monoclinic Zn$_4$Cd$_2$Te$_5$Se (Cm)
functional: PET-MAD-S 1.6 (machine-learned potential)
shear modulus (VRH average): 19.75 GPa
Hill-averaged Young's modulus: 51.67 GPa
frequency of the highest optical mode at Γ in the computed cell: 190.2 cm^-1
mixing enthalpy with respect to Cm Cd$_6$Te$_5$Se and Cm Zn$_6$Te$_5$Se: 12.05 meV/atom
VRH Poisson's ratio: 0.308
longitudinal acoustic velocity (polycrystalline average): 3.557 km/s

tetragonal Li$_2$InGaSe$_4$ (lithium indium gallium selenide) (I$\bar{4}$)
functional: MACE-MPA-0 (machine-learned potential)
shear modulus (VRH average): 16.86 GPa
Hill-averaged Young's modulus: 42.86 GPa
stiffness matrix element C11: 42.81 GPa
stiffness matrix element C12: 19.54 GPa
stiffness matrix element C13: 27.33 GPa
stiffness matrix element C33: 51.57 GPa

BeCu2SnSeS3 (P1)
functional: SevenNet-0 (machine-learned potential)
shear modulus (VRH average): 24.64 GPa
Hill-averaged Young's modulus: 66.18 GPa
frequency of the highest optical mode at Γ in the computed cell: 513.0 cm^-1
mixing enthalpy with respect to I$\bar{4}$ BeCu$_2$SnSe$_4$ and I$\bar{4}$ BeCu$_2$SnS$_4$: 6.420 meV/atom
VRH Poisson's ratio: 0.343
longitudinal acoustic velocity (polycrystalline average): 4.745 km/s

tetragonal intermetallic Ni$_2$InSn (P4/mmm)
functional: PET-OMat-S (machine-learned potential)
shear modulus (VRH average): 24.45 GPa
Hill-averaged Young's modulus: 68.42 GPa
frequency of the highest optical mode at Γ in the computed cell: 185.9 cm^-1
VRH Poisson's ratio: 0.399
longitudinal acoustic velocity (polycrystalline average): 3.972 km/s
transverse sound velocity v$_t$ of the polycrystalline aggregate: 1.628 km/s